Q: What does BLYP give for the (11-20) face of La-Pd-Ga-Al compound LaPdGaAl [R3m, No. 160] (4.2 Å thick film) (remark: doubtful: it includes the strain energy of another functional's geometry)?
A: The surface energy γ is 0.83 J/m2.

Task: estimate the PET-OMAD-S (machine-learned potential) result for the (1 0 0) face of gallium aluminum arsenide GaAl2As3 [Pmn2_1, No. 31] (6.0 Å thick film).
Answer: surface energy γ 0.77 J/m2

Q: What does r2SCAN+D4 give for the (010) surface of BeHg4Te5 [Cm] (4.5 Å film) (remark: doubtful: it includes the strain energy of another functional's geometry)?
A: The surface energy γ is 0.20 J/m2.

Task: estimate the HSE06 result for the (0 0 1) face of francium tin telluride FrSnTe3 [P-1, No. 2] (7.1 Å thick film).
Answer: surface energy γ 0.22 J/m2